DFT (PBE) run on HgLu2S4 (Fd-3m) finished: theoretical density = 6.511 g cm⁻³, average nearest-neighbour interatomic distance = 2.622 angstrom, a = 11.15 angstrom, mean bond length between the Hg site and its 4 nearest neighbours = 2.598 angstrom